According to DFT-PBE, InGaPAs (space group Pmm2) (under uniaxial strain of -1.2% in the [010] direction) has a lowest q = 0 optical phonon frequency ν_opt (minus sign if imaginary) of 65.55 cm⁻¹.